Calculated properties

compound	space group	system	method	remark	substitutional energy [eV]
gamma-copper iodide	F-43m	Se$_{\mathrm{I}}$, 1 of 16 replaced	MACE-MPA-0+D3(BJ) (machine-learned potential)	-	0.37
GeSi2C2Sn	P3m1	Al substituting for Si (site 2 of 4), 1 in 12	DFT-PBE	doubtful: it includes the strain energy of another functional's geometry	0.04